First-principles data

At the DFT (r2SCAN) level, AgBiFe2O6(O2) (P1) shows a net spin moment of 0.17 Bohr magnetons per atom.
According to hybrid DFT (HSE06), substitutional tellurium complexed with substitutional bismuth in diamond cubic Si has an E$_{bind}$ for E$_F$ at the VBM (positive if bound) of -0.83 eV, an E$_{bind}$ for E$_F$ at midgap (positive if bound) of 0.09 eV, an E$_{bind}$ for E$_F$ at the CBM (positive if bound) of 0.74 eV and an E$_{bind}$ for neutral defects (positive if bound) of 0.74 eV.
According to hybrid DFT (HSE06), substitutional strontium on the silver site in AgCu$_2$NbSe$_4$ (P$\bar{4}$2m) has a (+/0) donor level above the valence band of 1.64 eV and a (+/0) donor level below the conduction band of 0.38 eV.
At the r2SCAN+rVV10 level, TlUTe2Br (P21/m) shows a volume of 37.1 Å3/atom.